Relaxed structures from a DFT study of a P vacancy near the interface of pseudomorphic In0.5Ga0.5As on InP(001)

They can include metastable forms and reference structures, such as a clean host or a free molecule. Learned potentials proposed many of the starting structures, and made any amorphous part.

A periodic cell (As112Ga48In144P79, charge +1), relaxed in HSE06:
383
Lattice="11.8138 11.8138 0 -11.8138 11.8138 0 0 0 35.5036" pbc="T T T"
As -1.539 1.563 0.742
As 1.533 4.335 0.745
As -7.445 7.47 0.742
As -1.538 7.471 0.746
As 4.371 7.472 0.746
As -4.374 10.242 0.745
As 1.533 10.243 0.748
As 7.44 10.242 0.745
As -7.443 13.377 0.742
As -1.536 13.378 0.746
As 4.369 13.379 0.746
As -4.372 16.148 0.744
As 1.533 16.148 0.745
As 7.437 16.148 0.744
As -1.535 19.284 0.742
As 1.532 22.052 0.738
In -0.001 5.905 2.18
Ga -2.955 8.859 2.231
Ga 2.953 8.859 2.231
In -5.907 11.812 2.18
In 0 11.814 2.183
In 5.906 11.812 2.18
Ga -8.86 14.765 2.228
Ga -2.953 14.766 2.231
Ga 2.952 14.767 2.232
Ga 8.858 14.765 2.228
In -5.905 17.719 2.18
In 0 17.719 2.18
In 5.905 17.719 2.179
Ga -2.953 20.672 2.228
Ga 2.952 20.671 2.227
In 0 23.623 2.175
As -1.6 4.453 3.672
As 4.309 4.453 3.672
As -4.314 7.361 3.673
As 1.595 7.361 3.673
As -7.507 10.36 3.671
As -1.6 10.362 3.675
As 4.308 10.362 3.675
As 10.216 10.36 3.672
As -10.219 13.265 3.67
As -4.312 13.268 3.674
As 1.595 13.27 3.677
As 7.502 13.267 3.673
As -1.598 16.268 3.675
As 4.307 16.269 3.675
As -4.31 19.174 3.674
As 1.595 19.174 3.674
In 0 2.955 5.116
In -5.909 8.863 5.12
In -0.001 8.863 5.119
In 5.908 8.863 5.12
In -5.907 14.77 5.12
In 0 14.773 5.125
In 5.906 14.77 5.12
In 0 20.676 5.12
Ga -2.955 5.909 5.161
Ga 2.953 5.909 5.16
Ga -8.862 11.816 5.16
Ga -2.955 11.817 5.164
Ga 2.953 11.817 5.164
Ga 8.86 11.816 5.161
Ga -2.953 17.724 5.164
Ga 2.952 17.725 5.165
As -4.325 4.427 6.611
As 1.582 4.426 6.609
As -1.587 7.397 6.61
As 4.321 7.396 6.61
As -10.231 10.334 6.612
As -4.327 10.334 6.613
As 1.582 10.334 6.612
As 7.491 10.334 6.613
As -7.494 13.303 6.611
As -1.588 13.305 6.615
As 4.322 13.304 6.614
As 10.228 13.303 6.61
As -4.325 16.24 6.612
As 1.582 16.244 6.619
As -1.584 19.21 6.615
As 4.319 19.212 6.615
In 0 0.008 8.079
Ga -2.953 2.961 8.079
Ga 2.951 2.96 8.078
In -5.907 5.914 8.079
In -0.001 5.913 8.076
In 5.906 5.913 8.079
Ga -8.862 8.87 8.085
Ga -2.955 8.867 8.08
Ga 2.953 8.866 8.078
Ga 8.861 8.868 8.082
In -5.91 11.821 8.082
In -0.001 11.82 8.079
In 5.909 11.822 8.081
Ga -2.957 14.775 8.084
Ga 2.954 14.776 8.084
In 0 17.732 8.09
As -1.593 4.44 9.549
As 4.312 4.439 9.549
As 1.589 7.391 9.548
As 4.315 10.345 9.55
As -4.317 7.392 9.551
As -1.595 10.347 9.55
As 10.222 10.348 9.553
As -7.504 10.35 9.557
As -10.225 13.3 9.551
As -4.322 13.3 9.555
As 1.59 13.298 9.551
As 7.5 13.301 9.553
As -1.597 16.254 9.556
As 4.317 16.255 9.555
As -4.317 19.205 9.551
As 1.59 19.214 9.563
In 0 2.967 11.017
Ga -2.952 5.918 11.017
Ga 2.95 5.916 11.015
In -5.909 8.871 11.017
In -0.002 8.87 11.014
In 5.907 8.871 11.017
Ga -8.865 11.83 11.025
Ga -2.957 11.823 11.018
Ga 2.955 11.824 11.015
Ga 8.865 11.828 11.02
In -5.915 14.778 11.022
In -0.001 14.776 11.018
In 5.914 14.782 11.021
Ga -2.96 17.733 11.023
Ga 2.959 17.736 11.022
In 0.001 20.698 11.031
As -4.316 4.453 12.497
As 1.582 4.452 12.491
As -1.587 7.391 12.489
As 4.319 7.387 12.487
As -10.237 10.377 12.51
As -4.328 10.356 12.49
As 1.583 10.355 12.487
As 7.493 10.356 12.487
As -7.503 13.303 12.501
As -1.589 13.294 12.49
As 4.326 13.295 12.486
As 10.233 13.301 12.495
As -4.335 16.266 12.496
As 1.583 16.266 12.485
As -1.585 19.202 12.492
As 4.328 19.205 12.499
Ga -2.942 2.973 13.945
Ga -8.864 8.878 13.936
Ga -2.959 8.872 13.936
Ga 2.952 8.872 13.93
Ga 8.867 8.881 13.935
Ga -2.961 14.779 13.934
Ga 2.962 14.789 13.925
In 0.006 0.049 14.011
Ga 2.941 2.973 13.952
In -5.891 5.927 13.989
In -0.002 5.923 13.975
In 5.889 5.918 13.986
In -5.915 11.826 13.975
In -0.004 11.822 13.972
In 5.917 11.833 13.972
In 0 17.732 13.977
As -1.588 4.433 15.444
As 1.594 7.425 15.428
As -7.517 10.336 15.427
As -1.605 10.329 15.425
As 4.315 10.327 15.419
As 10.223 10.333 15.43
As -4.319 13.329 15.424
As 1.592 13.34 15.407
As 7.511 13.331 15.427
As -1.6 16.229 15.423
As 4.316 16.235 15.423
As -4.303 19.224 15.42
As 1.599 19.23 15.423
As 4.287 4.431 15.452
As -4.292 7.423 15.45
As -10.234 13.385 15.486
Ga 2.97 11.859 16.828
Ga -2.928 5.923 16.902
Ga 2.899 5.909 16.892
In -0.041 8.838 16.909
In -5.924 8.871 16.909
In 5.939 8.89 16.895
Ga -8.872 11.838 16.871
Ga -2.97 11.824 16.863
Ga 8.88 11.844 16.865
In -5.921 14.775 16.916
In -0.003 14.778 16.916
In 5.919 14.79 16.913
Ga -2.948 17.728 16.869
Ga 2.955 17.73 16.864
In 0.006 20.685 16.912
In 0.009 3.064 17.013
As 4.406 7.265 18.342
As -4.404 10.452 18.339
As 1.476 10.493 18.294
As -1.539 13.202 18.343
As 4.379 13.214 18.346
As -4.372 16.336 18.348
As 1.536 16.341 18.347
As -1.524 19.109 18.347
As -4.369 4.54 18.361
As -1.494 7.287 18.424
As -10.279 10.438 18.353
As 7.463 10.447 18.352
As -7.462 13.227 18.362
As 10.293 13.228 18.365
As 4.37 19.11 18.351
As 1.468 4.709 18.523
In 3.199 9.134 19.632
In -2.914 3.008 19.911
In 2.898 2.979 19.883
In -8.864 8.863 19.904
In -2.984 8.877 19.872
In 5.954 11.868 19.942
In -2.951 14.767 19.905
In 2.951 14.775 19.903
In -2.925 20.688 19.897
In 0.003 0.007 19.956
In -5.911 5.917 19.962
In -5.93 11.824 19.957
In -0.032 11.828 19.979
In -5.858 17.733 19.975
In 0.006 17.723 19.954
In 0.108 6.267 20.308
P 1.473 1.501 21.411
P -1.428 4.475 21.409
P -4.43 7.403 21.405
P -7.382 10.313 21.407
P -1.454 10.259 21.385
P 4.471 10.344 21.421
P -4.412 13.283 21.398
P 1.472 13.309 21.398
P 7.41 13.347 21.412
P -7.344 16.19 21.377
P -1.462 16.216 21.4
P 4.431 16.221 21.404
P -4.392 19.219 21.407
P 1.473 19.218 21.406
P -1.462 22.135 21.411
In 0.058 8.553 22.598
In -0.032 2.94 22.874
In -2.981 5.873 22.879
In -5.91 8.846 22.892
In 5.949 8.845 22.88
In -8.862 11.806 22.862
In -2.927 11.766 22.858
In 2.908 11.789 22.868
In 8.863 11.814 22.863
In -5.865 14.721 22.911
In 0.004 14.76 22.898
In 5.884 14.753 22.898
In -2.925 17.706 22.873
In 2.95 17.716 22.864
In 0.006 20.671 22.9
In 3.169 5.648 23.097
P 1.43 10.171 24.185
P -1.463 7.352 24.304
P -4.422 10.326 24.344
P -1.47 13.253 24.334
P 4.404 13.251 24.34
P 1.444 4.392 24.39
P 4.448 7.391 24.359
P -10.33 10.341 24.355
P 7.388 10.34 24.351
P -7.382 13.27 24.354
P 10.328 13.28 24.358
P -4.407 16.234 24.351
P 1.482 16.241 24.351
P 7.36 16.227 24.361
P -1.471 19.186 24.357
P 4.422 19.184 24.352
In 0.009 11.707 25.733
In -0.028 5.919 25.841
In -2.933 8.84 25.794
In 2.907 8.858 25.805
In -5.896 11.793 25.828
In 5.894 11.802 25.825
In -2.934 14.735 25.824
In 2.944 14.743 25.822
In 8.845 14.756 25.829
In -5.874 17.693 25.847
In 0.007 17.71 25.83
In 5.893 17.71 25.831
In -2.948 20.668 25.824
In 2.954 20.666 25.827
In -0.003 23.617 25.826
In -8.846 14.723 25.86
P 1.46 13.219 27.237
P -1.483 4.415 27.297
P -4.42 7.37 27.277
P 1.475 7.368 27.299
P -7.378 10.325 27.297
P -1.466 10.308 27.277
P 4.412 10.312 27.274
P -10.345 13.27 27.312
P -4.424 13.274 27.294
P 7.372 13.273 27.296
P -7.378 16.233 27.3
P -1.469 16.224 27.29
P 4.42 16.223 27.294
P -4.424 19.192 27.3
P 1.478 19.188 27.299
P -1.477 22.144 27.299
In 0.007 14.718 28.738
In -0.005 2.946 28.779
In -2.96 5.896 28.773
In 2.954 5.895 28.779
In -5.895 8.843 28.762
In -0.002 8.845 28.776
In 5.893 8.848 28.765
In -8.853 11.795 28.781
In -2.941 11.792 28.76
In 2.944 11.795 28.758
In 8.854 11.803 28.773
In -5.896 14.75 28.775
In 5.899 14.754 28.771
In -2.945 17.701 28.772
In 2.951 17.704 28.772
In 0 20.664 28.771
P 1.481 4.413 30.246
P -1.485 7.377 30.243
P 4.423 7.379 30.245
P -4.418 10.316 30.234
P 1.481 10.316 30.241
P 7.379 10.316 30.236
P -7.385 13.288 30.243
P -1.478 13.278 30.233
P 4.415 13.278 30.233
P 10.327 13.287 30.243
P -4.422 16.226 30.242
P 1.475 16.204 30.221
P 7.383 16.224 30.24
P -1.482 19.192 30.239
P 4.429 19.191 30.234
P 1.481 22.132 30.245
In -0.001 5.898 31.704
In -2.953 8.85 31.738
In 2.951 8.851 31.74
In -5.9 11.801 31.696
In 0.001 11.801 31.7
In 5.9 11.802 31.696
In -8.858 14.757 31.739
In -2.947 14.752 31.731
In 2.949 14.753 31.73
In 8.856 14.759 31.737
In -5.905 17.71 31.701
In 0.002 17.697 31.686
In 5.905 17.71 31.699
In -2.958 20.663 31.731
In 2.958 20.66 31.732
In -0.001 23.619 31.7
P -1.474 4.443 33.192
P 4.436 4.444 33.192
P -4.438 7.353 33.191
P 1.469 7.354 33.194
P -7.376 10.349 33.187
P -1.472 10.349 33.193
P 4.434 10.35 33.193
P 10.339 10.348 33.186
P -10.344 13.261 33.191
P -4.433 13.26 33.188
P 1.469 13.26 33.191
P 7.372 13.259 33.188
P -1.47 16.254 33.188
P 4.431 16.253 33.185
P -4.437 19.168 33.191
P 1.47 19.16 33.18
In -0.001 2.947 34.645
In -5.907 8.854 34.645
In -0.001 8.855 34.649
In 5.907 8.854 34.646
In -5.904 14.759 34.644
In 0 14.76 34.645
In 5.904 14.76 34.643
In 0 20.662 34.636
In -2.955 5.901 34.693
In 2.955 5.901 34.694
In -8.858 11.806 34.689
In -2.952 11.807 34.693
In 2.952 11.808 34.694
In 8.858 11.807 34.689
In -2.951 17.712 34.689
In 2.952 17.712 34.688

A periodic cell (As112Ga48In144P79, net moment 1 μB), relaxed in HSE06:
383
Lattice="11.8138 11.8138 0 -11.8138 11.8138 0 0 0 35.5036" pbc="T T T"
As -1.538 1.563 0.741
As 1.534 4.335 0.743
As -7.444 7.47 0.74
As -1.537 7.471 0.745
As 4.372 7.472 0.745
As -4.373 10.242 0.744
As 1.533 10.243 0.746
As 7.441 10.242 0.742
As -7.442 13.378 0.741
As -1.536 13.378 0.745
As 4.37 13.379 0.744
As -4.371 16.149 0.743
As 1.534 16.149 0.742
As 7.438 16.148 0.742
As -1.535 19.285 0.74
As 1.533 22.052 0.736
In 0 5.905 2.179
Ga -2.955 8.859 2.23
Ga 2.954 8.859 2.23
In -5.907 11.812 2.179
In 0 11.813 2.183
In 5.907 11.812 2.179
Ga -8.86 14.765 2.228
Ga -2.953 14.766 2.23
Ga 2.953 14.767 2.23
Ga 8.859 14.765 2.227
In -5.905 17.719 2.179
In 0 17.719 2.179
In 5.905 17.719 2.179
Ga -2.952 20.672 2.227
Ga 2.952 20.671 2.226
In 0 23.623 2.175
As -1.6 4.453 3.671
As 4.309 4.453 3.672
As -4.313 7.361 3.674
As 1.596 7.361 3.673
As -7.506 10.36 3.671
As -1.599 10.361 3.675
As 4.309 10.362 3.674
As 10.216 10.36 3.672
As -10.218 13.266 3.67
As -4.311 13.268 3.674
As 1.595 13.27 3.677
As 7.502 13.268 3.673
As -1.597 16.268 3.675
As 4.307 16.269 3.675
As -4.309 19.175 3.673
As 1.596 19.175 3.674
In 0 2.955 5.119
In -5.909 8.863 5.123
In 0 8.863 5.122
In 5.908 8.863 5.122
In -5.907 14.769 5.122
In 0 14.772 5.127
In 5.907 14.769 5.122
In 0 20.676 5.123
Ga -2.955 5.909 5.163
Ga 2.953 5.909 5.162
Ga -8.861 11.815 5.162
Ga -2.955 11.817 5.166
Ga 2.954 11.817 5.165
Ga 8.86 11.816 5.162
Ga -2.953 17.723 5.165
Ga 2.952 17.724 5.167
As -4.324 4.427 6.613
As 1.582 4.426 6.61
As -1.587 7.396 6.612
As 4.321 7.395 6.612
As -10.231 10.334 6.614
As -4.327 10.335 6.615
As 1.583 10.334 6.613
As 7.49 10.335 6.614
As -7.494 13.302 6.612
As -1.587 13.303 6.616
As 4.322 13.303 6.616
As 10.228 13.303 6.612
As -4.325 16.241 6.614
As 1.582 16.244 6.62
As -1.585 19.21 6.616
As 4.32 19.211 6.617
In 0 0.008 8.084
Ga -2.953 2.96 8.084
Ga 2.952 2.96 8.083
In -5.907 5.913 8.085
In 0 5.913 8.082
In 5.906 5.913 8.084
Ga -8.862 8.869 8.089
Ga -2.955 8.866 8.084
Ga 2.953 8.866 8.084
Ga 8.86 8.867 8.086
In -5.91 11.821 8.087
In -0.001 11.82 8.084
In 5.908 11.821 8.087
Ga -2.957 14.774 8.088
Ga 2.954 14.774 8.088
In -0.001 17.732 8.094
As -1.593 4.439 9.553
As 4.311 4.438 9.552
As -4.317 7.392 9.555
As 1.589 7.391 9.553
As -7.503 10.349 9.56
As -1.594 10.345 9.553
As 4.315 10.343 9.553
As 10.221 10.348 9.554
As -10.225 13.302 9.554
As -4.322 13.301 9.559
As 1.591 13.297 9.555
As 7.5 13.3 9.556
As -1.597 16.253 9.558
As 4.317 16.253 9.557
As -4.318 19.206 9.554
As 1.589 19.213 9.566
In 0.001 2.969 11.026
Ga -2.952 5.918 11.025
Ga 2.951 5.916 11.024
In -5.908 8.871 11.025
In -0.001 8.87 11.024
In 5.905 8.868 11.027
Ga -8.865 11.831 11.03
Ga -2.956 11.823 11.024
Ga 2.953 11.819 11.024
Ga 8.863 11.826 11.027
In -5.915 14.78 11.03
In -0.001 14.775 11.024
In 5.911 14.779 11.029
Ga -2.96 17.731 11.028
Ga 2.956 17.731 11.028
In -0.001 20.698 11.037
As -4.317 4.452 12.5
As 1.58 4.455 12.498
As -1.585 7.388 12.495
As 4.319 7.385 12.495
As -10.24 10.38 12.512
As -4.326 10.355 12.495
As 1.584 10.352 12.495
As 7.492 10.355 12.493
As -7.505 13.304 12.505
As -1.587 13.292 12.493
As 4.325 13.29 12.492
As 10.232 13.3 12.498
As -4.337 16.269 12.501
As 1.586 16.258 12.492
As -1.586 19.201 12.494
As 4.324 19.204 12.499
Ga -8.867 8.879 13.941
Ga -2.954 8.872 13.947
Ga 2.949 8.865 13.95
Ga 8.86 8.873 13.944
Ga -2.96 14.78 13.937
Ga 2.954 14.77 13.943
In 0.005 0.052 14.02
Ga -2.944 2.97 13.953
Ga 2.942 2.978 13.964
In -5.899 5.923 13.992
In 0.005 5.931 13.994
In 5.891 5.922 14.004
In -5.914 11.827 13.98
In -0.001 11.823 13.985
In 5.91 11.824 13.985
In 0.001 17.73 13.979
As -1.589 4.432 15.445
As -4.302 7.422 15.445
As 1.596 7.424 15.45
As -7.521 10.339 15.428
As -1.597 10.325 15.433
As 4.314 10.321 15.428
As 10.223 10.33 15.429
As -4.319 13.33 15.425
As 1.604 13.311 15.434
As 7.509 13.328 15.43
As -1.595 16.227 15.422
As 4.313 16.228 15.426
As -4.312 19.236 15.438
As 1.598 19.228 15.426
As 1.574 1.579 15.492
As 4.282 4.437 15.462
Ga -2.936 5.923 16.897
Ga 2.933 5.933 16.934
In -5.926 8.873 16.911
In -0.002 8.883 16.945
In 5.905 8.882 16.936
Ga -8.873 11.845 16.875
Ga -2.963 11.827 16.862
Ga 2.955 11.8 16.887
Ga 8.876 11.838 16.87
In -5.917 14.784 16.918
In 0.001 14.769 16.912
In 5.909 14.778 16.923
Ga -2.948 17.728 16.864
Ga 2.953 17.724 16.869
In 0.004 20.684 16.917
In 0.012 3.081 17.031
As -4.409 10.458 18.335
As -1.53 13.196 18.343
As -4.36 16.335 18.348
As 1.538 16.331 18.349
As -1.527 19.109 18.348
As -4.371 4.533 18.357
As -1.509 7.304 18.392
As 4.359 7.331 18.383
As -10.279 10.44 18.353
As 1.578 10.387 18.392
As 7.461 10.447 18.351
As -7.468 13.239 18.363
As 4.379 13.201 18.35
As 10.29 13.229 18.361
As 4.37 19.108 18.351
As 1.455 4.735 18.54
In -2.938 2.984 19.915
In 2.89 2.998 19.885
In 5.935 5.945 19.924
In -8.864 8.863 19.903
In -2.985 8.881 19.867
In 0.008 11.792 19.928
In -2.942 14.763 19.901
In 2.95 14.755 19.908
In 0.006 17.719 19.949
In -2.937 20.685 19.9
In -0.001 0.01 19.955
In -5.91 5.911 19.961
In -5.934 11.833 19.952
In 5.924 11.828 19.95
In 2.878 8.758 20.073
In 0.023 6.275 20.318
P 1.474 1.504 21.408
P -1.462 4.444 21.413
P -4.429 7.4 21.402
P 7.406 7.405 21.403
P -7.38 10.314 21.404
P -1.451 10.27 21.363
P 4.462 10.319 21.394
P -4.41 13.284 21.395
P 1.475 13.286 21.396
P 7.392 13.327 21.407
P -7.328 16.197 21.36
P -1.459 16.214 21.401
P 4.431 16.216 21.402
P 1.473 19.216 21.404
P -1.464 22.135 21.409
In 0.046 8.516 22.527
In -2.919 11.763 22.843
In 2.938 11.755 22.85
In -0.025 2.949 22.873
In -2.984 5.869 22.884
In -5.906 8.846 22.886
In 5.945 8.887 22.867
In -8.861 11.81 22.856
In 8.865 11.822 22.859
In -5.864 14.731 22.898
In 0.013 14.746 22.883
In 5.882 14.742 22.894
In -2.933 17.713 22.856
In 2.952 17.711 22.859
In 0.005 20.672 22.895
In 3.188 5.715 23.037
P 1.419 10.15 24.155
P 1.464 4.433 24.349
P -1.468 7.357 24.3
P -4.42 10.328 24.338
P -1.466 13.249 24.329
P 4.399 13.247 24.34
P -7.38 13.277 24.345
P -4.403 16.235 24.347
P 1.482 16.235 24.346
P 4.422 19.183 24.348
P 4.472 7.406 24.362
P -10.329 10.342 24.352
P 7.405 10.346 24.358
P 10.336 13.285 24.359
P 7.352 16.222 24.363
P -1.471 19.184 24.352
In 0.017 11.69 25.708
In -0.025 5.923 25.822
In -2.935 8.835 25.788
In 2.903 8.86 25.783
In -5.895 11.797 25.816
In 5.897 11.804 25.816
In -8.848 14.748 25.831
In -2.93 14.734 25.813
In 2.944 14.738 25.816
In 8.847 14.758 25.824
In -5.868 17.699 25.839
In 0.008 17.707 25.819
In 5.889 17.707 25.828
In -2.939 20.67 25.821
In 2.955 20.666 25.821
In 0.001 23.621 25.822
P 1.456 13.211 27.228
P -1.477 4.419 27.289
P -4.425 7.37 27.277
P 1.476 7.369 27.29
P -7.377 10.328 27.291
P -1.466 10.308 27.27
P 4.411 10.311 27.265
P -10.337 13.285 27.296
P -4.423 13.275 27.288
P 7.374 13.275 27.296
P -7.375 16.237 27.293
P -1.467 16.223 27.286
P 4.416 16.221 27.294
P -4.416 19.193 27.299
P 1.478 19.187 27.294
P -1.469 22.146 27.3
In -2.939 11.791 28.75
In 2.945 11.794 28.747
In 0.008 14.713 28.727
In -0.002 2.949 28.769
In -2.957 5.897 28.762
In 2.955 5.898 28.768
In -5.898 8.845 28.757
In -0.001 8.845 28.764
In 5.893 8.849 28.754
In -8.852 11.804 28.767
In 8.856 11.804 28.768
In -5.896 14.752 28.764
In 5.9 14.755 28.766
In -2.941 17.701 28.767
In 2.949 17.703 28.768
In 0.005 20.664 28.767
P 1.484 4.415 30.241
P -1.483 7.378 30.238
P 4.425 7.38 30.24
P -4.418 10.318 30.23
P 1.481 10.316 30.236
P 7.38 10.316 30.232
P -7.383 13.29 30.239
P -1.478 13.277 30.23
P 4.415 13.278 30.229
P 10.33 13.289 30.239
P -4.421 16.226 30.238
P 1.473 16.201 30.217
P 7.386 16.226 30.236
P -1.478 19.193 30.238
P 4.427 19.193 30.232
P 1.486 22.138 30.239
In 0 5.899 31.697
In -2.952 8.85 31.731
In 2.952 8.852 31.733
In -5.899 11.802 31.689
In 0.002 11.8 31.694
In 5.901 11.803 31.69
In -8.857 14.759 31.732
In -2.946 14.752 31.725
In 2.95 14.752 31.724
In 8.858 14.76 31.731
In -5.903 17.711 31.694
In 0.003 17.696 31.682
In 5.906 17.711 31.693
In -2.957 20.663 31.725
In 2.959 20.664 31.727
In 0.001 23.621 31.694
P -1.472 4.444 33.189
P 4.438 4.445 33.189
P -4.437 7.354 33.188
P 1.47 7.355 33.191
P -1.471 10.349 33.189
P 4.434 10.35 33.19
P 10.34 10.349 33.182
P -7.375 10.351 33.185
P -10.342 13.263 33.188
P -4.433 13.261 33.186
P 1.469 13.259 33.188
P 7.373 13.26 33.184
P -1.47 16.253 33.185
P 4.432 16.254 33.182
P -4.436 19.168 33.188
P 1.471 19.161 33.177
In 0 2.948 34.642
In -5.906 8.854 34.642
In 0 8.855 34.645
In 5.907 8.854 34.643
In -5.903 14.76 34.641
In 0.001 14.759 34.642
In 5.905 14.76 34.639
In 0.001 20.663 34.633
In -2.954 5.902 34.689
In 2.955 5.901 34.69
In -8.857 11.807 34.686
In -2.951 11.807 34.69
In 2.953 11.808 34.69
In 8.859 11.807 34.684
In -2.951 17.713 34.686
In 2.953 17.713 34.684
